Within r2SCAN on HSE06 geometries, the La–W complex (La_Zr–W_Hf) in ordered Hf0.5Zr0.5O2 in #7 (polar orthorhombic phase, Hf and Zr in alternate (001) planes, charge 0, spin 1/2, about C1 symmetry, nucleus: Zr with 7 O at 2.03 to 2.26 Å, 3.46 Å from the atom with the most spin) (remark: hardly checked against measurements for such a metal; the isotropic part is numerically unsure by about 3 MHz; the isotropic part lacks core polarization; in a test radical the isotropic part was over 25% off the all-electron value) is found to have an a_iso(⁹¹Zr) of -7.25 MHz.